First-principles data

formula, case, theory, remark, bond length W-H [Å], shortest bond length W-W [Å], longest bond length W-W [Å]
bare W(110) surface, "surface W atom (bonded to H and 10 W; level with the adsorbate-free surface's top heavy atom; one of 2 alike) beside intact adsorbed Ti(NMe2)4, coverage 0.88 per nm²", r²SCAN+rVV10, "at best metastable, as a reacted form is lower", 2.21, 2.67, 3.21